{"compound": "TaW", "space_group": "Imma, no. 74", "method": "r²SCAN", "shear modulus [GPa]": 92, "Young's modulus [GPa]": 245}
{"compound": "Ni3PdCd2Ga2", "space_group": "P4/mmm, no. 123", "method": "PBEsol", "shear modulus [GPa]": 50, "Young's modulus [GPa]": 135}
{"compound": "MgCoCrO4", "space_group": "Imma, no. 74", "method": "r2SCAN+U", "shear modulus [GPa]": 79, "Young's modulus [GPa]": 208}
{"compound": "In5As3P2", "space_group": "R3m, no. 160", "method": "r2SCAN+rVV10", "shear modulus [GPa]": 31, "Young's modulus [GPa]": 79}
{"compound": "Cu2MgTe2", "space_group": "P-3m1, no. 164", "method": "r2SCAN+rVV10", "shear modulus [GPa]": 24, "Young's modulus [GPa]": 65}
{"compound": "SrAlSn", "space_group": "P63mc, no. 186", "method": "LDA", "shear modulus [GPa]": 31, "Young's modulus [GPa]": 75}
{"compound": "Ni4CoO8", "space_group": "R-3m, no. 166", "method": "r2SCAN+U", "shear modulus [GPa]": 72, "Young's modulus [GPa]": 181}
{"compound": "PbV4O9", "space_group": "P4/n, no. 85", "method": "r2SCAN+U", "shear modulus [GPa]": 36, "Young's modulus [GPa]": 87}
{"compound": "Sc6WO12", "space_group": "R-3, no. 148", "method": "r²SCAN", "shear modulus [GPa]": 33.9, "Young's modulus [GPa]": 92.5}
{"compound": "ScNbC2", "space_group": "P63/mmc, no. 194", "method": "r²SCAN", "shear modulus [GPa]": 145, "Young's modulus [GPa]": 360}
{"compound": "VAl", "space_group": "Fd-3m, no. 227", "method": "r²SCAN", "shear modulus [GPa]": 53, "Young's modulus [GPa]": 137}
{"compound": "PbSn2O6", "space_group": "P21/c, no. 14", "method": "r²SCAN", "shear modulus [GPa]": 76, "Young's modulus [GPa]": 200}
{"compound": "Cs4Hf3O7(O2)", "space_group": "P-1", "method": "r²SCAN", "shear modulus [GPa]": 20, "Young's modulus [GPa]": 52}
{"compound": "TaVO5", "space_group": "Cc, no. 9", "method": "r2SCAN+U", "shear modulus [GPa]": 73, "Young's modulus [GPa]": 183}
{"compound": "BeGeN2", "space_group": "Pna21", "method": "r2SCAN+rVV10", "shear modulus [GPa]": 158, "Young's modulus [GPa]": 379}
{"compound": "Be3GePN5", "space_group": "P21, no. 4", "method": "r²SCAN", "shear modulus [GPa]": 177, "Young's modulus [GPa]": 418}